Calculations on CsSrInI6 (P312) with DFT (r2SCAN) yield a ΔE_f of -1.47 eV per atom. Calculations on PdZnAgCu (P4mm) with DFT (r2SCAN) yield a ΔE_f of -0.11 eV per atom.